First-principles data

β-GaSe (P63/mmc) | LDA | elastic constant C33: 37.77 GPa | elastic constant C44: 9.78 GPa | Poisson's ratio (Hill average): 0.253
magnesium germanium nitride (P3m1) | PBEsol | elastic constant C33: 281.2 GPa | elastic constant C44: 55.05 GPa
Mo₆Cr₇ (R-3m) | PBE | elastic constant C33: 403.2 GPa | elastic constant C44: 69.99 GPa
Sr₂HfNbO₆ (P4/mmm) | PBEsol | elastic constant C33: 361.7 GPa | elastic constant C44: 66.44 GPa